Computed values

HSE06+D3 predicts that HfPtSSe3 (Cm) has a calculated band gap of 1.22 eV.

HSE06 gives Rh4NiAg5 (P3m1) a density of states within about 0.2 eV of the Fermi level of 0.423 states/eV per atom, a spin polarisation near the Fermi level of -16.29 % and a largest spin moment on one atom of 1.315 μB.

PBEsol gives AcOH (R-3m) a shear modulus (Hill average) of 40.90 GPa, a Young's modulus (Hill average) of 105.2 GPa, an elastic constant C11 of 157.4 GPa, an elastic constant C12 of 67.93 GPa and an elastic constant C13 of 43.73 GPa.

HISS gives Ti4CrN4 (I4/m) (remark: doubtful) a volume of 10.2 Å³ per atom.

r2SCAN predicts that PbSiO3 (Amm2) has a hole mass (harmonic mean over directions) of 0.393 m_e.

PET-OMat-S (machine-learned potential) predicts that TiCrAlC (P-3m1) has a volume of 12.5 Å³ per atom.

r2SCAN gives Fr5BrClI3 (P-1) (P1 ordering, 42% unlike pairs) a volume of 56.4 Å³ per atom.

PBEsol predicts that V4Pd (Fmmm) (P = 12 GPa) has a bulk modulus of 254 GPa.